| Crystal | System | Functional | Remark | Result |
|---|---|---|---|---|
| hydroxylated monoclinic HfO2(-111), with 2.3 terminal OH and 2.3 bridging OH per nm² | reaction Ru(tmm)(CO)3 → Ru(tmm)(CO)2* + CO (Ru(tmm)(CO)3 = tricarbonyl(trimethylenemethane)ruthenium) at a full inhibitor layer of (dimethylamino)trimethylsilane (bound by SiMe3(NMe2) + H* → SiC3H9* + C2H7N; 3.1 per nm²), 1.31 nm² cell | r2SCAN+rVV10 | not checked against measurements; from a constrained structure, not a true saddle | transition-state energy (relative to the separated reactants) 4.40 eV; activation barrier (from the adsorbed state) 4.84 eV; shift of the transition-state energy by the inhibitor (inhibited less uninhibited surface, each at its best site) 3.87 eV |
| amorphous Si3N4 with 4.3 NH2 and 4.3 NH per nm² | reaction N-H* + Ru(EtCp)2 → N-Ru(EtCp)* + EtCpH (Ru(EtCp)2 = bis(ethylcyclopentadienyl)ruthenium) at a full inhibitor layer of phenol (bound by phenol → C6H5O* + H*; 1.7 per nm²), 1.16 nm² cell | rev-vdW-DF2//r2SCAN+rVV10 | not checked against measurements; its edge-sharing tetrahedra may be unusually reactive; one patch of a glass that a learned potential made; the slab has a lower form | transition-state energy (relative to the separated reactants) 1.74 eV; activation barrier (from the adsorbed state) 2.69 eV; shift of the transition-state energy by the inhibitor (inhibited less uninhibited surface, each at its best site) 0.11 eV; reaction energy (from the separated reactants to the adsorbed products) 0.99 eV; reaction energy (from the separated reactants to the separated products) 1.84 eV |
| amorphous MoO3 with 4.1 OH per nm² (a model of molybdenum's native oxide), carrying the product of Ru(PhEt)(Et-chd) → Ru(PhEt)* + Et-chd | reaction Ru(PhEt)* + H2 → Ru(H2)* + PhEt, surface cell area 1.46 nm² | r2SCAN+rVV10 | not checked against measurements; a lower path may exist; from a constrained structure, not a true saddle; its electronic state is in doubt; one patch of a glass that a learned potential made; the precursor's own reaction is doubtful | transition-state energy (relative to the separated reactants) 0.57 eV |
| bare Rh(111) surface | reaction [C4H9S]* + MoO2Cl2 → Cl* + [C4H9S]MoO2Cl at a full inhibitor layer of butanethiol (bound by BuSH → C4H9S* + ½ H2; 7.0 per nm²), surface cell area 0.99 nm² | optB88-vdW//r2SCAN+rVV10 | not checked against measurements; a lower path may exist; an inhibitor lifts off the surface, over an unknown barrier; from a constrained structure, not a true saddle; includes a rearrangement of the surface; its electronic state is in doubt; r2SCAN+rVV10's magnetism here may be an artefact | transition-state energy (relative to the separated reactants) 4.48 eV; activation barrier (from the adsorbed state) 5.06 eV |
| pristine (100) surface of TiN | reaction Ru(EtCp)(NC4H4) → C11H12NRu* + H* (by C-H scission, with the H going to the surface's N; Ru(EtCp)(NC4H4) = (ethylcyclopentadienyl)(pyrrolyl)ruthenium), surface cell area 1.16 nm² | rev-vdW-DF2//r2SCAN+rVV10 | r2SCAN+rVV10 missed its lab check on barriers; crowded by its periodic images | transition-state energy (relative to the separated reactants) -0.39 eV |
| W(110) with a (2×1) overlayer of 0.5 ML O in threefold hollow sites | reaction MoCl5 → MoCl4* + Cl* at a full inhibitor layer of aniline (bound by aniline → C6H6N* + ½ H2; 3.5 per nm²), less one molecule per cell,, surface cell area 1.70 nm² | optB88-vdW//r2SCAN+rVV10 | not checked against measurements; an unconfirmed saddle; its electronic state is in doubt | transition-state energy (relative to the separated reactants) -1.71 eV; activation barrier (from the adsorbed state) 0.48 eV |
| bare Cu(111) | reaction HfCp(NMe2)3 → C11H22HfN3* + H* (by C-H scission; HfCp(NMe2)3 = (cyclopentadienyl)tris(dimethylamido)hafnium) at a full inhibitor layer of butyltrihydroxysilane (bound by Si(nBu)(OH)3 → SiC4H11O3* + ½ H2; 5.4 per nm²), less one molecule per cell,, 1.48 nm² cell | optB88-vdW//r2SCAN+rVV10 | not checked against measurements; a surface atom is drawn up, over an unknown barrier; from a constrained structure, not a true saddle; the inhibitors move aside, over an unknown barrier; the reference layer relaxed to a lower form | transition-state energy (relative to the separated reactants) 2.62 eV; activation barrier (from the adsorbed state) 3.40 eV; shift of the transition-state energy by the inhibitor (inhibited less uninhibited surface, each at its best site) 3.15 eV |
| bare Ru(0001) surface | reaction [C4H6O2]H* + RuO4 → [C4H6O2]ORuO2(OH)* at a full inhibitor layer of butanoic acid (bound by nPrCOOH → C4H7O2* + ½ H2; 6.3 per nm²), less one molecule per cell,, surface cell area 1.57 nm² | rev-vdW-DF2//r2SCAN+rVV10 | not checked against measurements; an unconfirmed saddle | transition-state energy (relative to the separated reactants) 0.68 eV |
| (0001) facet of hexagonal La2O3 bearing 10.0 hydroxyl (OH) groups per square nanometer | reaction [C4H9S]* + Ru(EtCp)2 → EtCp* + [C4H9S]Ru(EtCp) (Ru(EtCp)2 = bis(ethylcyclopentadienyl)ruthenium) at a full inhibitor layer of butanethiol (bound by BuSH + OH* → C4H9S* + H2O; 5.8 per nm²), less one molecule per cell,, surface cell area 1.20 nm² | HSE06-D3(BJ)//r2SCAN+rVV10 | not checked against measurements; from a constrained structure, not a true saddle; other bonds change too; the slab has a lower form; the surface has many forms, and lower ones may exist | transition-state energy (relative to the separated reactants) 5.60 eV; activation barrier (from the adsorbed state) 6.40 eV |
| methylated amorphous SiO2 (a model of SiOCH), with 2.8 Si-CH3 and 1.4 OH per nm² | reaction [C2H3O2]* + CoCp(CO)2 → [C2H3O2]Co(C5H5)(CO)* + CO (CoCp(CO)2 = dicarbonyl(cyclopentadienyl)cobalt) at a full inhibitor layer of acetic acid (bound by AcOH + OH* → C2H3O2* + H2O; 0.7 per nm²), 1.45 nm² cell | ωB97M-V//r2SCAN+rVV10 | not checked against measurements; its electronic state is in doubt; one patch of a glass that a learned potential made; the slab may have a lower form | transition-state energy (relative to the separated reactants) 1.06 eV; activation barrier (from the adsorbed state) 1.88 eV |
| Mo(110) with a (2×1) overlayer of 0.5 ML O in threefold hollow sites | reaction Hf(NMe2)4 → HfC6H18N3* + C2H6N* (Hf(NMe2)4 = tetrakis(dimethylamido)hafnium) at a full inhibitor layer of aniline (bound by aniline → C6H6N* + ½ H2; 3.9 per nm²), less one molecule per cell,, surface cell area 1.82 nm² | r2SCAN+rVV10 | not checked against measurements; from a constrained structure, not a true saddle; the inhibitors move aside, over an unknown barrier; the top may be a constrained point on the way into the layer | transition-state energy (relative to the separated reactants) 0.74 eV |
| bare Co(0001) surface | reaction Ru(acac)2(CO)2 → C12H13O6Ru* + H* (by C-H scission; Ru(acac)2(CO)2 = bis(acetylacetonato)dicarbonylruthenium), surface cell area 1.47 nm² | optB88-vdW//r2SCAN+rVV10 | r2SCAN+rVV10 missed its lab check on barriers; a higher saddle may lie on the way; an unconfirmed saddle | transition-state energy (relative to the separated reactants) -1.36 eV |
| monoclinic ZrO2(-111), hydroxylated (4.5 bridging OH per nm²) | reaction Zr(NMe2)4 → Zr(NMe2)3* + NMe2* (Zr(NMe2)4 = tetrakis(dimethylamido)zirconium) at a full inhibitor layer of aniline (bound by aniline + OH* → C6H6N* + H2O; 2.3 per nm²), less one molecule per cell,, surface cell area 1.33 nm² | r2SCAN+rVV10 | not checked against measurements | transition-state energy (relative to the separated reactants) -1.60 eV; activation barrier (from the adsorbed state) 0.55 eV; shift of the transition-state energy by the inhibitor (inhibited less uninhibited surface, each at its best site) 0.04 eV |
| bare Pt(111) | reaction [C4H9O3P]H* + HfCl4 → [C4H9O3P]HfCl3* + HCl at a full inhibitor layer of butylphosphonic acid (bound by BuPO3H2 → PC4H10O3* + ½ H2; 4.8 per nm²), 1.67 nm² cell | r2SCAN+rVV10 | not checked against measurements; from a constrained structure, not a true saddle | transition-state energy (relative to the separated reactants) -0.22 eV; activation barrier (from the adsorbed state) 0.75 eV |